DFT (r2SCAN) gives the (102) surface of LiSr3Pd (space group Pnma) a surface energy of 0.4 J/m².